Simulation summary

When surface-bound SiBr3CH3 on (210)-oriented TiSi (silicon termination, axial lengths b < c < a) is calculated with rev-vdW-DF2, the shortest adsorbate-to-substrate Br–Ti bond distance is 2.92 Å, the d_C–H of the adsorbed species is 1.10 Å, the d_C–Si of the adsorbed species is 1.85 Å and the d_max(Si-Br) within the adsorbate is 2.28 Å.